DFT-r2SCAN predicts that MgCdTe2 (space group R3m) has a volume of 34.5 Å³ per atom. DFT-r2SCAN predicts that VAl2F4 (space group I4/mmm) (on the lattice of VTl2F4) (remark: without LO-TO splitting) has a highest zone-center phonon of 758 cm⁻¹.